ordered Hf0.5Ti0.5Cl3 [No. 162] / HSE06+D3(BJ) (remark: doubtful: it includes the strain energy of another functional's geometry) / formation enthalpy -1.92 eV atom⁻¹
Ag2AuSn [No. 156] / TPSS / formation enthalpy 0.04 eV atom⁻¹
VCoNiSi3 [No. 160] / DFT-PBEsol / formation enthalpy -0.53 eV atom⁻¹
CrMoB [No. 127], superlattice, 1/1 stacking / DFT-HSE06 / formation enthalpy 0.02 eV atom⁻¹
Y4CdPdAg2 [No. 129], superlattice, 2/2 stacking / optB88-vdW (remark: doubtful: it includes the strain energy of another functional's geometry) / formation enthalpy -0.52 eV atom⁻¹
YGe2 [No. 191] / DFT-PBEsol / formation enthalpy -0.57 eV atom⁻¹
TiRu3Al2 [No. 65] / DFT-r2SCAN / formation enthalpy -0.80 eV atom⁻¹
Co2PtPdCuSi [No. 115], superlattice, 2/2 stacking / MACE-MPA-0 (machine-learned potential) / formation enthalpy 0.02 eV atom⁻¹
ordered CaMg2Se1.5S1.5 [No. 10], superlattice, 1/1 stacking / PET-OMat-S+D3(BJ) (machine-learned potential) / formation enthalpy -1.67 eV atom⁻¹
Nb2CoIrSi2 [P-4m2], 1 + 1 superlattice / RPA@r2SCAN / formation enthalpy -0.61 eV atom⁻¹
Nb5RuGe2 [No. 115] / DFT-PBEsol / formation enthalpy -0.42 eV atom⁻¹
RuPtCoNi2Al3 [R3m], 2 + 2 superlattice / MACE-MPA-0 (machine-learned potential) / formation enthalpy -0.54 eV atom⁻¹